Within WC, Sb substituting for Al (site 1 of 3) in MnAl6 (space group Cmcm) (1 in 24) is found to have an electronic density of states near the Fermi level (within about 0.4 eV) of 0.308 states/eV per atom. Within r²SCAN, a neutral arsenic vacancy defect (site 1 of 2) in ordered In$_{0.4}$Al$_{0.6}$As$_{0.8}$Sb$_{0.2}$ (space group I$\bar{4}$m2) (30-atom simulation cell) is found to have a mean outward NN displacement Δr around the defect of -0.140 Å and a maximum host-atom displacement of 0.853 Å. The (110) surface of Ti2MnFe (space group Fm-3m) (8.3 Å film) was studied in r²SCAN (remark: doubtful), where its net spin moment equals 0.59 Bohr magnetons per atom. Within MACE-MPA-0 (machine-learned potential), Pd$_8$Cd$_5$Au$_3$Bi$_2$ intermetallic (space group Cm) is found to have a B$_0$ of 97 GPa. A tellurium atom occupying a selenium lattice site (site 1 of 4) in Zn$_3$SSe$_2$ (space group Cm) (substituted fraction x = 1/12) was studied in GGA-PBEsol, where its energy of substitution equals 0.80 eV. A (100) film of NbPd (about 9 Å thick (on the ordered crystal's own axes), with V for the outermost Nb) was studied in GGA-PBEsol, where its electronic density of states near the Fermi level (within about 0.2 eV) equals 1.061 states/eV per atom, its spin polarisation near the Fermi level equals 8.25 % and its highest spin moment of any atom equals 0.656 μ_B. Within r2SCAN+rVV10, the (010) face of Sc$_2$Co$_2$Si (scandium cobalt silicide) (space group C2/c) (film 10.0 angstroms in thickness) is found to have a WF of 3.79 eV. Within r²SCAN, In substituting for Mg (site 1 of 2) in high-pressure clinoenstatite (MgSiO3) (space group C2/c) (1 in 12) is found to have an energy of substitution of 5.96 eV. A tungsten atom occupying a molybdenum lattice site (next to 6 Se) in a sheet of Mo$_2$NbSe$_4$Te$_2$ (substituted fraction x = 1/6) was studied in r²SCAN (remark: doubtful: the cells may differ in a second way, such as a distortion that only some of them made, so their differences needn't come from the stated change), where its cell parameter a equals 3.391 Å, its cell length b equals 17.93 Å, its thickness t measured between outermost atomic centres equals 3.950 Å and its per-atom area change ΔA/A$_0$ equals 0.823 %. The (010) face of Ca$_2$PtAu intermetallic (space group Amm2) (film 5.8 angstroms in thickness) was studied in rev-vdW-DF2, where its electronic density of states near the Fermi level (within about 0.2 eV) equals 0.457 states/eV per atom. The (110) face of ScTaRuFe intermetallic (space group F$\bar{4}$3m) (film 8.7 angstroms in thickness) was studied in r²SCAN, where its theoretical bandgap energy equals 0.00 eV. The (100) surface of LaNi2BiAs (space group P4/nmm) (4.4 Å film) was studied in GGA-PBEsol (remark: doubtful: the cells may differ in a second way, such as a distortion that only some of them made, so their differences needn't come from the stated change), where its electronic density of states near the Fermi level (within about 0.2 eV) equals 0.708 states/eV per atom. Within r²SCAN, TiInNi$_2$O$_6$ (titanium indium nickel oxide) (space group R3) is found to have an electronic density of states near the Fermi level (within about 0.4 eV) of 0.205 states/eV per atom, a spin polarisation near the Fermi level of 99.05 %, a highest spin moment of any atom of 1.363 μ_B and an InNiO$_3$–TiNiO$_3$ mixing energy (R3c endmembers as reference) of 10.81 meV per atom. A neutral cobalt antisite on the nickel site in Ir$_2$RhCo$_4$Ni intermetallic (space group P4/mmm) (32-atom simulation cell) was studied in r²SCAN, where its mean outward NN displacement Δr around the defect equals -0.002 Å and its maximum host-atom displacement equals 0.010 Å. Within r²SCAN, Tl2TiCl2Br4 (space group C2/m) is found to have a ΔE$_f$ of -1.44 eV per atom. Within PBEsol+D3(BJ), a lutetium atom occupying an indium lattice site in rock salt indium(II) telluride (substituted fraction x = 1/16) is found to have an electronic density of states near the Fermi level (within about 0.4 eV) of 0.447 states/eV per atom. the (010) tin(II) oxide surface (space group P2$_1$2$_1$2$_1$) (film 5.4 angstroms in thickness) was studied in GGA-PBEsol, where its IP equals 5.27 eV. Experiment gives SnO (P4/nmm) an ionisation energy of 4.65 eV (film, p-type, measured in air, photoelectron spectroscopy in air). Within r2SCAN+D3(BJ), Sb$_2$STe$_2$ (space group Cm) is found to have a theoretical highest occupied to lowest unoccupied eigenvalue gap of 0.128 eV. A neutral bromine vacancy defect in K$_4$CdBr$_6$ (potassium cadmium bromide) (space group R$\bar{3}$c) (pure-element reservoirs, 44-atom supercell) was studied in r²SCAN, where its defect formation energy equals 3.48 eV. Within HLE17, a neutral tellurium antisite on the iodine site in ScTeI (space group P3m1) (27-atom simulation cell) (remark: doubtful) is found to have a total magnetic moment per cell of 0.497 μ_B and a highest spin moment of any atom of 0.103 μ_B. Within HSE06@PBE, ordered Ga$_{0.25}$Al$_{0.75}$As$_{0.5}$P$_{0.5}$ (space group Pm) is found to have a theoretical largest energy gap near the Fermi level of 2.101 eV and a theoretical highest occupied to lowest unoccupied eigenvalue gap of 2.101 eV. Within GGA-PBEsol, Ca2MgCoRh (space group C2/c) is found to have a volume per atom of 20.6 Å³/atom. The (10$\bar{1}$0) face of La$_3$Au$_2$Ag$_3$ intermetallic (space group P$\bar{6}$2m) (film 6.4 angstroms in thickness) was studied in r2SCAN+SOC (remark: doubtful: it includes the strain energy of another functional's geometry), where its surface formation energy equals 1.14 J m-2. AuBiTe$_3$ (gold bismuth telluride) (space group Cmc2$_1$) was studied in r²SCAN, where its electron band mass equals 0.28 m_e.